First-principles data

Q: What does r2SCAN+rVV10 shifted to the HSE06 gap give for monoclinic C6H2F4 (tetrafluorobenzene) (space group C2/c)?
A: The refractive index at 589 nm (at 14° from a) is 1.43, the refractive index at 589 nm (along b) is 1.83 and the refractive index at 589 nm (at 38° from c) is 1.86.

Q: What does r2SCAN shifted to the HSE06 gap give for orthorhombic Cu2CdSiSe2S2 (space group Fmm2)?
A: The refractive index at 589 nm (along a) is 2.81, the refractive index at 589 nm (along b) is 2.91 and the refractive index at 589 nm (along c) is 2.96.

Task: estimate the r2SCAN+U shifted to the HSE06 gap result for triclinic Mn(PO4)(OH) (space group P-1).
Answer: refractive index at 589 nm (at 29° from b) 2.15, refractive index at 589 nm (at 20° from a) 2.22 and refractive index at 589 nm (at 39° from c) 2.26

Task: estimate the r2SCAN+rVV10 shifted to the HSE06 gap result for triclinic lithium calcium ruthenium chloride (Li2CaRuCl8) (space group P-1).
Answer: refractive index at 589 nm (nearly perpendicular to the ab plane) 1.96, refractive index at 589 nm (at 6° from a) 2.18 and refractive index at 589 nm (at 11° from b) 2.68

Task: estimate the r2SCAN shifted to the HSE06 gap result for orthorhombic yttrium magnesium sulfide (Y2MgS4) (space group Pnma).
Answer: refractive index at 589 nm (along a) 2.32, refractive index at 589 nm (along b) 2.34 and refractive index at 589 nm (along c) 2.30

Q: What does r2SCAN+rVV10 shifted to the HSE06 gap give for monoclinic C5H5BBrF4N (space group C2/c)?
A: The refractive index at 589 nm (at 53° from a) is 1.44, the refractive index at 589 nm (at 33° from c) is 1.70 and the refractive index at 589 nm (along b) is 1.83.

Task: estimate the r2SCAN+rVV10 shifted to the HSE06 gap result for monoclinic thallium indium iodide (Tl2In3I5) (space group C2/m).
Answer: refractive index at 589 nm (at 44° from c) 2.95, refractive index at 589 nm (at 15° from a) 2.97 and refractive index at 589 nm (along b) 2.97

Q: What does r2SCAN shifted to the HSE06 gap give for triclinic KZnB3O6 (space group P-1)?
A: The refractive index at 589 nm (at 53° from a) is 1.51, the refractive index at 589 nm (at 28° from b) is 1.59 and the refractive index at 589 nm (at 30° from c) is 1.61.